{"compound": "calcium copper iridium nitride Ca2CuIrN2", "space_group": "Pmmm", "method": "DFT-r2SCAN", "Cu NQCC (absolute value) [MHz]": 50.8, "highest ν_NQR(Cu) [MHz]": 26.5}
{"compound": "intermetallic BaZr2Bi2", "space_group": "I4/mmm", "method": "r2SCAN+rVV10", "Zr NQCC (absolute value) [MHz]": 21.0, "highest ν_NQR(Zr) [MHz]": 6.22, "electric field gradient V_zz at Bi [×10²¹ V/m²]": 23.3, "Bi-site field-gradient asymmetry parameter": 0.24, "Bi NQCC (absolute value) [MHz]": 238, "highest ν_NQR(Bi) [MHz]": 39.4}
{"compound": "silver rhodium oxide AgRhO2", "space_group": "P6_3/mmc", "method": "DFT-r2SCAN", "O NQCC (absolute value) [MHz]": 0.772, "highest ν_NQR(O) [MHz]": 0.232}
{"compound": "Ti2Pd2Pt5", "space_group": "C2/m", "method": "DFT-r2SCAN", "Pd NQCC (absolute value) [MHz]": 57.9, "highest ν_NQR(Pd) [MHz]": 16.0}
{"compound": "Ti4CuN2", "space_group": "Cmcm", "method": "DFT-r2SCAN", "N NQCC (absolute value) [MHz]": 0.111, "highest ν_NQR(N) [MHz]": 0.095}
{"compound": "hafnium zirconium niobium nitride Hf3Zr2NbN6", "space_group": "C2/m", "method": "DFT-r2SCAN", "Nb NQCC (absolute value) [MHz]": 3.93, "highest ν_NQR(Nb) [MHz]": 0.652}
{"compound": "Rb5AgPoO2", "space_group": "P4/mmm", "method": "r2SCAN+rVV10", "O NQCC (absolute value) [MHz]": 5.46, "highest ν_NQR(O) [MHz]": 1.64}
{"compound": "ordered Cs1.5Na0.5BeH4", "space_group": "P-3m1", "method": "DFT-r2SCAN", "Be NQCC (absolute value) [MHz]": 0.190, "highest ν_NQR(Be) [MHz]": 0.095}
{"compound": "Ca3Cu4Al4", "space_group": "I-43m", "method": "DFT-r2SCAN", "Cu NQCC (absolute value) [MHz]": 13.2, "highest ν_NQR(Cu) [MHz]": 6.61, "electric field gradient V_zz at Al [×10²¹ V/m²]": -0.28, "Al-site field-gradient asymmetry parameter": 0.00, "Al NQCC (absolute value) [MHz]": 0.979, "highest ν_NQR(Al) [MHz]": 0.294}
{"compound": "sodium magnesium rhodium oxide Na2MgRh2O6", "space_group": "C2/m", "method": "DFT-r2SCAN", "Mg NQCC (absolute value) [MHz]": 2.94, "highest ν_NQR(Mg) [MHz]": 0.834, "electric field gradient V_zz at Rh [×10²¹ V/m²]": 5.18, "Rh-site field-gradient asymmetry parameter": 0.62}
{"compound": "C9H8ClNO3", "space_group": "P-1", "method": "r2SCAN+rVV10", "Cl NQCC (absolute value) [MHz]": 67.9, "highest ν_NQR(Cl) [MHz]": 34.2}
{"compound": "potassium scandium neptunium telluride K3Sc3NpTe8", "space_group": "R-3m", "method": "r2SCAN+rVV10", "Sc NQCC (absolute value) [MHz]": 2.05, "highest ν_NQR(Sc) [MHz]": 0.439}